Simulation summary

crystal; symmetry; theory; singlet–triplet exchange splitting of the lowest exciton [meV]; lowest singlet exciton binding energy from the Bethe–Salpeter equation [eV]; energy of the first non-dark singlet exciton relative to the lowest singlet [meV]
cesium palladium fluoride Cs3PdF5; P4/mbm; the Bethe-Salpeter equation (on r²SCAN's bands); 572.5; 4.539; 3477